First-principles data

## indium (In) (space group R3̄m, #166)
PBE results
lattice parameter along the a axis: 3.549 Å
length of lattice vector c: 7.619 Å
crystallographic density Dx: 6.883 g/cm3
average nearest-neighbor distance ⟨dNN⟩: 3.263 Å
min. internuclear distance: 3.263 Å
experimental value: In (A6, I4/mmm): density = 7.31 g/cm³ (298 K)

## ordered Mg₀.₁₂₅Cd₀.₁₂₅Zn₀.₇₅O (space group Cm, #8)
LAK results
average electron effective mass: 0.21 m₀